Computed values

With r2SCAN, we obtain for Ag₂BeSiO₄ (I4̄, No. 82) a B_0 of 140 GPa.

With HSE06, we obtain for InSb₃S₆ (P2₁/m, No. 11) a theoretical smallest valence-to-conduction band separation at the same k-point of 1.10 eV and a theoretical band gap with SOC of 1.01 eV.

Calculations on HfSeS₂ (P2₁/m, No. 11) (carriers: electrons) with HSE06 with spin-orbit coupling where it matters, at 300 K yield a HSE06 electron DOS mass of 0.95 mₑ.

Calculations on Li₂PtIn (P6₃/mmc, No. 194) with r2SCAN yield an intermediate-to-maximum principal plasma frequency ratio of 1, a solar absorptance of a flat surface of 30 %, a visible light transmission (VLT) at 10 nm film thickness of 55 %, a localised surface plasmon Q factor (−ε_1/ε_2) for 633 nm light of 1.76, a spectral reflectance at 633 nm of 65 % and a ΔR between polarizations at 633 nm of 50 points.

With r2SCAN, we obtain for Mn2Fe3Ga3 (Pmmm) a theoretical bandgap energy of 0.00 eV.

With r2SCAN, we obtain for SiSeS (I212121) a B_0 of 27 GPa.

With strained cells' stresses (r2SCAN), we obtain for HfSn₂O₄ (P4₂/mbc, No. 135) (temperature: 900, bands: hse06, carriers: holes, doping: 19) a longitudinal (P-wave) modulus fed into AMSET of 93 GPa.

With Boltzmann equation in PET-MAD, on a structure that the potential relaxed and DFT didn't, we obtain for Rb₂Sr₃Sb₄ (Pnma, No. 62) (temperature: 300) a relative coherence contribution to the lattice thermal conductivity at room temperature (BTE, machine-learned potential) of 17.36 %, a four-phonon scattering fraction for heat-carrying phonons at room temperature (BTE, MLIP) of 8.3 %, a MLIP-BTE mean free path Λ_50 at 50% thermal conductivity accumulation at room temperature of 21.0 nm, an a-axis lattice thermal conductivity at room temperature (BTE, machine-learned potential) of 0.84 W m⁻¹ K⁻¹, a bb component of the lattice thermal conductivity tensor at room temperature (BTE with MLIP force constants) of 0.83 W m⁻¹ K⁻¹ and a c-axis κ_lat at room temperature from Boltzmann transport with a machine-learned force field of 0.83 W m⁻¹ K⁻¹.